DFT results

CoPtNi2Si4 (Pm) was studied in MACE-MPA-0 (machine-learned potential), where its heat of formation equals -0.56 eV atom⁻¹. Within rev-vdW-DF2, SnZnTe2 (Pmn2_1) is found to have a heat of formation of -0.20 eV atom⁻¹. B2NAs (C2/m) was studied in r2SCAN+rVV10, where its heat of formation equals -0.14 eV atom⁻¹. Within PBE+U, Ni3V4O6F6 (C2) is found to have a heat of formation of -2.15 eV atom⁻¹.